Computed values

thermal ALD of Ru on Ru(0001) from Ru(tmm)(CO)3, then NH3, then H2, doses: 10 Pa for 2 s then 100 Pa for 10 s then 100 Pa for 10 s, with 5 s purges, tmm: trimethylenemethane; a mean-field microkinetic model on rev-vdW-DF2 (worse than guessing on published processes) (remark: this model missed its lab check; the model has no sink for the precursor's carbon, so any that stays limits growth; by-products leave only because the model's crowding weakens their binding; self-limited growth; the precursor alone deposits more if its residues can form a compound); net Ru atom uptake per ALD cycle at 400 °C 4.3 atoms/nm²